1. Sc4PtNi2Al (R-3m), -1.5% biaxial strain in the (0001) plane: r²SCAN+SOC near-Fermi-level density of states (DOS, window half-width ≈ 0.2 eV) 0.619 states/eV per atom
2. Ti-Ni-Ag-Al compound TiNiAgAl (F-43m): PBEsol heat of formation -0.22 eV per atom
3. C14H4S12 (P-1), +2.4% equibiaxial strain in (010), other strain components zero: r²SCAN+D3(BJ)-ATM elastic strain energy 2.407 meV per atom, mean in-plane stress σ∥ (positive = tensile) 0.761 GPa
4. In2WO6 (indium tungsten oxide) (I-42m): MACE-MPA-0 (machine-learned potential) V/N 13.6 Å³/atom
5. ErPtO2 (R-3m), on the lattice of ErNiO2: PBEsol net spin moment 0.80 Bohr magnetons per atom
6. NiCo6In (P4/mmm): HSE06 near-Fermi-level density of states (DOS, window half-width ≈ 0.2 eV) 0.207 states/eV per atom, spin polarization ratio near the Fermi energy 11.12 %, largest local spin magnetic moment μ_spin 2.070 μ_B
7. Lu3CP (Cmcm): PET-OMAD-S (machine-learned potential) Hill shear modulus 56.07 GPa, Hill-averaged Young's modulus 139.7 GPa, polycrystalline Poisson's ratio ν (Hill average) 0.245, longitudinal sound speed in the polycrystalline material 4.031 km s⁻¹, polycrystalline shear wave velocity 2.342 km s⁻¹, Debye temperature derived from elastic moduli 292.8 K
8. Nb-Ru-Fe compound NbRu2Fe (P4/mmm): SevenNet-0 (machine-learned potential) V/N 14.5 Å³/atom
9. Ta-Nb-Ni compound Ta2Nb2Ni5 (Immm): PET-OMat-S (machine-learned potential) heat of formation -0.12 eV per atom
10. W2CrSe4Te2 (P3m1), +1.5% biaxial strain in the (0001) plane, other dimensions held: r²SCAN+rVV10 computed smallest direct gap 0.646 eV
11. Ti2Cr6C4AsP3 (Cm): HSE06 net spin moment 0.93 Bohr magnetons per atom
12. Pt-Cu compound Pt5Cu (Cmmm): r²SCAN heat of formation -0.10 eV per atom